Computed values

With DFT-r2SCAN, we obtain for TiPt2 in Immm an enthalpy of formation of -0.95 eV/atom.
With DFT-r2SCAN, we obtain for Ti10ON in P-1 an enthalpy of formation of -0.88 eV/atom.
Calculations on ordered GaSe0.375S0.625 in Cm with rev-vdW-DF2 yield an enthalpy of formation of -0.67 eV/atom.
With DFT (LDA), we obtain for ordered Ga0.25Al0.75P0.25Sb0.75 in Amm2 (remark: doubtful: it includes the strain energy of another functional's geometry) an enthalpy of formation of -0.20 eV/atom.